crystal  space group  system  functional  remark  result
Σ5 (310)[001] symmetric tilt coincidence-site-lattice boundary in CsCl-type IrAl with Ti occupying the Al site  -  1 solute atom per 0.85 nm²  r2SCAN  not checked against measurements  Rice-Wang change in the work of separation per solute atom (negative if embrittling) (solute at its most stable site on either fracture surface) -0.08 eV; change in the work of separation per area (solute at its most stable site on either fracture surface) -0.02 J/m²; free-surface segregation energy from a substitutional site in bulk IrAl (negative if bound) (solute at its most stable site on either fracture surface) -0.68 eV
clean Co(0001) surface  -  C atom (in C2H5; bonded to 3 H and C, and to Co of the surface) of reacted AlEt3 (split into C4H10Al (on Co) and C2H5 (on Co)), adsorbate coverage of 1.19 per nm²  PBEsol ΔSCF on r2SCAN+rVV10 geometries  not checked against measurements; other products may be lower  core-level C 1s binding-energy shift (relative to C bonded to 3 H and C in gaseous AlEt3, after adding the adsorbate-free surface's work function) -0.56 eV
Si-Si bond oxidation by peracetic acid in water (Si cluster model Si(SiH₃)₃-SiH₃)  -  single-step oxidation in 1 M etchant, 3 extra water molecules treated explicitly  ωB97M-V/C-PCM//B3LYP-D4  this method missed its lab check; the change with temperature is unreliable  log10 of the Eyring rate per bond in s⁻¹ (80 °C, 1 mol/L of etchant) -7.5
aqueous ionization of [Ce(C₆H₄O₂)(H₂O)₆]⁺ to [Ce(C₆H₄O₂)(OH)(H₂O)₄] and H⁺ accompanied by H₂O loss  -  ligand, in any protonation state: catecholate  ωB97M-V/SMD//B3LYP-D4 with 12 explicit outer waters  this method missed its lab check; the method's mean absolute error on like measurements is 1.6 log units  pKa at 25 °C 12.6; standard Gibbs energy of reaction at 25 °C 72.0 kJ/mol
gas-phase oxidative addition IrCp + SiH4 → IrH(SiH3)Cp  -  -  CCSD(T)//ωB97X-D3(BJ)  the same calculation in ωB97M-V missed its lab check on transition metals' reaction enthalpies; strong spin-orbit coupling is left out  reaction enthalpy at 298 K -310.6 kJ/mol
Mo(110) (clean) vs. a-Al₂O₃ (7.2 OH nm⁻²)  -  initial uptake of trimethylgallium after the inhibitor aniline (100 Pa; a layer with a one-molecule gap in each cell wherever it stays), precursor supplied at 10 Pa  transition-state theory on r2SCAN+rVV10 (no better than guessing on published processes)  this method missed its lab check on sticking probabilities; first steps on ideal surfaces, not a film's selectivity; one patch of a glass that a learned potential made; the slab has a lower form; this approach missed its lab check on selectivity; uptake on Mo(110) may be too high  log10 of the uptake rate on Mo(110) over that on Al2O3 (150 °C) 0.0
aqueous cleavage of the Si-N bond of Si(OH)2-NH in the ring Si(OH)2NH(SiH2NH)2 (a cluster model of silicon nitride) by HF with H3O⁺  -  with 3 extra water molecules treated explicitly, 1 mol L⁻¹ preassembled etchant, via an associative pathway  ωB97M-V/C-PCM//B3LYP-D4  this method missed its lab check; ωB97M-V's Si-N barriers are far below those from measured etch rates  Gibbs energy barrier at 25 °C (largest rise from the reactants or any minimum reached first) 15.6 kJ/mol; log10 of the Eyring rate per bond in s⁻¹ (25 °C, 1 mol/L of preassociated etchant) 10.1
Ti adatom (on S face) on free-standing Janus 2H-WSSe monolayer  -  -  HSE06  -  highest stable charge 2 e; lowest stable charge 0.00 e
β-carborundum  -  Ca-for-Si substitution (CaSi), charge state -1, 1 unpaired electron, free-carrier scattering neglected, defect concentration 1 × 10²⁰ cm⁻³  r2SCAN + T-matrix and Boltzmann transport  this method missed its lab check on dopants that give free carriers; the defect's scattering is probably a little low; leaves out scattering by the defect's spin or reorientation; may not be converged in the phonon mesh  lattice thermal conductivity at 300 K (with only the defect's force-constant change) 231 W/(m K)
magnesium monoxide  Fm-3m, cubic  Co-for-Mg substitution (CoMg), ground-state structure at each charge state q  HSEsol  the supercell may bias an open shell's anisotropy; not checked against measurements  isotropic principal value of the elastic dipole (positive if it expands the crystal) (charge -1, Fermi level at the valence band top) 3.2 eV
low quartz (silicon(IV) oxide)  -  Si self-interstitial (Siᵢ), q = +3, S = 1/2, approximately C1 symmetry  DD-PBE0 on HSE06 geometries  this charge is never the stable one  net spin on all the O atoms 0.34 electrons; net spin on all the Si atoms 0.66 electrons
TaF₄(NH₂)(g) dissociating to TaF₄(g) and NH₂(g)  -  -  B2GP-PLYP-D3(BJ)//ωB97X-D3(BJ)  not checked against measurements  bond dissociation energy at 0 K 4.27 eV
gas-phase reaction Ca(iPr-amd)2 + H2O → Ca(OH)(iPr-amd) + HiPr-amd  -  iPr-amd: N,N'-diisopropylacetamidinato  r2SCAN-D4//PBE0-D3(BJ)  not checked against measurements  reaction enthalpy at 298 K 37.7 kJ/mol
Si₂H₆(a) → SiH₃SiH₂(a) + H(a) on Si-terminated C54-TiSi₂(111) with 8.8 atoms/nm² of predeposited Si  -  surface cell area 1.36 nm²  harmonic transition-state theory on r2SCAN+rVV10//rev-vdW-DF2  the same calculation in rev-vdW-DF2 missed its lab check on clean surfaces' barriers  log10 of the forward rate constant in s⁻¹ (200 °C) 3.9; log10 of the forward rate constant in s⁻¹ (300 °C) 5.3; log10 of the forward rate constant in s⁻¹ (400 °C) 6.2; log10 of the backward rate constant in s⁻¹ (300 °C, per site at unit coverages) -1.2; log10 of the reaction probability per collision from the gas (300 °C) -7.2
N on O's site in amorphous In-Ga-Zn oxide (In:Ga:Zn = 3:2:1)  -  at an O site originally bonded to Ga at 1.88 Å, Ga at 1.89 Å, In at 2.25 Å, In at 2.29 Å  HSE06  a learned potential made the glass; not checked against measurements, and a related check on crystals missed; a single hole may be bound too weakly; one site in one model  transition level below conduction band (+1/0) 0.63 eV; transition level below conduction band (0/-1) 1.01 eV; transition level above valence band (+1/0) 1.75 eV; transition level above valence band (0/-1) 1.38 eV
wurtzite GaN with Mg on 16.7% of the cation sites and Hf on 16.7% of the cation sites  -  stress-free, one quasi-random Ga32Mg8Hf8N48 cell, uniform polarization reversal through the layered hexagonal structure  r2SCAN  not checked against measurements  switching barrier 240.9 meV per formula unit; energy of the reversed state relative to the start, with the dopants left in place -1.0 meV per formula unit; spontaneous polarization (half the charge switched along c) 120.5 μC/cm²
gas-phase ligand exchange SiH3N(CH3)2 + AlH(CH3)2 → SiH4 + Al(N(CH3)2)(CH3)2  -  -  transition-state theory with Eckart tunneling on PBE0-D3(BJ)//ωB97X-D3(BJ)  not checked against measurements; overstated, as the saddle lies below the reactants  log10 of the rate constant in cm³ molecule⁻¹ s⁻¹ (100 °C, high-pressure limit) -9.6; log10 of the rate constant in cm³ molecule⁻¹ s⁻¹ (200 °C, high-pressure limit) -10.6; log10 of the rate constant in cm³ molecule⁻¹ s⁻¹ (300 °C, high-pressure limit) -11.4; log10 of the rate constant in cm³ molecule⁻¹ s⁻¹ (400 °C, high-pressure limit) -12.0
titanium  P6₃/mmc, hexagonal  densely packed steps that alternate between A and B on the (0001) facet, vicinal (01-19), 11.3 Å terraces, step height 1 ML, no reconstruction, avg. of 2 alternating steps  LDA on rescaled PBEsol geometries  the same calculation in r2SCAN+rVV10 missed its lab check  step formation energy per period 249 meV; step formation energy per length 86.9 meV/Å
pristine surface of amorphous InGaZnO₄  -  surface Ga atom (bonded to 3 O, and to C of the adsorbate; 1.8 Å below the adsorbate-free surface's top heavy atom) beside intact adsorbed CO, adsorbate coverage of 0.86 per nm²  PBEsol ΔSCF on r2SCAN+rVV10 geometries  its lab check passed, but had no case like this; one small patch, and a learned potential made the glass; a bond of the surface opens  core-level Ga 2p3/2 binding-energy shift (relative to the substrate's own line) -0.06 eV
polar orthorhombic (Pca21) ZrO2 with Be on 3.12% of the cation sites and compensating vacancies on 1.56% of the O sites  -  stress-free, one quasi-random Zr31BeO63 cell, single domain, axis 1 the long one and 3 along the polarization as counted from fluorite  HSE06  not checked against measurements; uncertain, as one strain is very soft  piezoelectric constant d33 -5.6 pm/V; piezoelectric constant d31 -1.3 pm/V; piezoelectric constant d32 -5.5 pm/V; piezoelectric constant d15 3.4 pm/V; piezoelectric constant d24 9.4 pm/V
GaN held in the flat h-BN-type structure with 41.7% cation substitution by scandium arranged as complete [0001] columns  -  Ga₂₈Sc₂₀N₄₈ supercell, zero stress  r2SCAN  -  lattice constant a 3.490 Å; lattice constant c 4.535 Å
rutile titanium(IV) oxide  P4₂/mnm, tetragonal  Ag-for-Ti substitution (AgTi), net spin moment: 1 μB for charge 0, 0 μB for charge -1, metastable defect configuration for charge 0  r2SCAN  the spin is unsure; depends on the cell's size; such values missed their lab check  emission width at 0 K (electron capture at charge 0) 0.51 eV
reaction Ni(Me-amd)2* → Ni(CH3NC(CH3)NCH2)(Me-amd)* + H* on Al/Ni-terminated NiAl(110)  -  Me-amd: N,N'-dimethylacetamidinate  optB88-vdW//rev-vdW-DF2  the same calculation in rev-vdW-DF2 missed its lab check  activation barrier from the adsorbed reactant 1.26 eV; energy of the transition state relative to the gas-phase reactant -2.25 eV
Pd7Ga3  C2/m  r2SCAN structure, axes b < c < a  LAK + Boltzmann transport with a constant mean free path  not checked against measurements  transverse orbital magnetoresistance Δρ/ρ (averaged over three axes, with field times mean free path at 100 T nm) 2.3 %; transverse orbital magnetoresistance Δρ/ρ (averaged over three axes, with field times mean free path at 1000 T nm) 54 %; longitudinal orbital magnetoresistance Δρ/ρ (averaged over three axes, with field times mean free path at 100 T nm) 1.2 %; longitudinal orbital magnetoresistance Δρ/ρ (averaged over three axes, with field times mean free path at 1000 T nm) 28 %